Calculations on gaseous MnCp (name: (cyclopentadienyl)manganese) with ωB97X-D3(BJ) yield a Mn–C distance (center to ligand) of 2.388 Å.
With ωB97X-D3(BJ), we obtain for gaseous MnMe⁺ (sextet, cation of: methylmanganese) a distance between the manganese and carbon atoms of 1.998 Å.